Calculated properties

| compound | symmetry | system | theory | result |
|---|---|---|---|---|
| MgGeTeO6 | P42nm | temperature: 300 | Boltzmann equation in r2SCAN | directionally averaged lattice contribution to the thermal conductivity at 300 K (DFT, r2SCAN) 24.0 W/(m K); lattice thermal conductivity along the least conductive direction at 300 K (BTE, r2SCAN) 22.52 W/(m K); lattice thermal conductivity anisotropy ratio κ_max/κ_min at 300 K (BTE, r2SCAN) 1.20; mean relative phonon linewidth at 300 K (BTE, r2SCAN) 0.82 %; coherence fraction κ_C/(κ_P + κ_C) at 300 K from r2SCAN BTE calculations 1.48 % |
| RbSr2BiO5 (101) | Immm | - | r²SCAN | surface energy 0.74 J/m^2 |